Computed values

cubic ScPdNi₄ (space group F4̄3m), neutral palladium on the nickel site, 24-atom cell, chemical potentials of the pure elements
functional: DFT-PBEsol
formation enthalpy: 0.1 eV

monoclinic Ba₂Pd₆BAs (space group C2/m), neutral hydrogen at an interstitial site, 30-atom supercell
functional: r²SCAN+SOC
density of states within about 0.4 eV of the Fermi energy: 0.460 states/eV per atom